HSE06 gives the complex formed by substitutional vanadium on the silicon site and hydrogen in an interstitial position in 4H-SiC (4H polytype, charge +1, spin 1/2, on the quasi-cubic site of Si, about C1 symmetry, nucleus: C with 3 Si at 1.86 Å and 1 V at 1.98 Å, 1.98 Å from the atom with the most spin) a smallest-magnitude principal value of the ¹³C hyperfine tensor of -4.63 MHz, an A(¹³C) principal value (second largest in magnitude) of -15.5 MHz, a ¹³C hyperfine tensor eigenvalue with the largest absolute value of -17.4 MHz and a part of the ¹³C hyperfine constant a_iso due to core-electron spin polarization of -1.28 MHz.
HSE06 gives the complex formed by beryllium on a lattice site and a carbon vacancy in diamond (C) (charge -1, spin 1/2, about Cs symmetry, nucleus: C with 4 C at 1.53 to 1.54 Å, 2.43 Å from the atom with the most spin, mean of 2 alike) a smallest-magnitude principal value of the ¹³C hyperfine tensor of 22.5 MHz, an A(¹³C) principal value (second largest in magnitude) of 22.7 MHz, a ¹³C hyperfine tensor eigenvalue with the largest absolute value of 35.2 MHz and a part of the ¹³C hyperfine constant a_iso due to core-electron spin polarization of -3.98 MHz.